Calculated properties

Hf2TaMo3 in P4mm by PET-OMat-S (machine-learned potential) (remark: without LO-TO splitting) → top zone-centre optical mode 253 cm⁻¹
Cu2CdTiS4 in I-42m, -1% strain applied along the [100] axis by DFT-PBEsol → atomic volume 19.5 Å3/atom